DFT results

Calculations on holes in Ba2Sr(PO4)2 (R-3m) with r²SCAN+SOC yield a thermoelectric power (TEP) at 900 K with doping of 1e+18 per cubic centimetre of 820 μV/K, a thermoelectric power (TEP) at 900 K with doping of 1e+19 per cubic centimetre of 622 μV/K, a thermoelectric power (TEP) at 900 K with doping of 1e+20 per cubic centimetre of 424 μV/K and a thermoelectric power (TEP) at 900 K with doping of 1e+21 per cubic centimetre of 227 μV/K.
With HSE06+SOC, we obtain for hole carriers in ZnAl2TeSe3 (P1) a thermoelectric power (TEP) at 900 K with doping of 1e+18 per cubic centimetre of 726 μV/K, a thermoelectric power (TEP) at 900 K with doping of 1e+19 per cubic centimetre of 528 μV/K, a thermoelectric power (TEP) at 900 K with doping of 1e+20 per cubic centimetre of 331 μV/K and a thermoelectric power (TEP) at 900 K with doping of 1e+21 per cubic centimetre of 146 μV/K.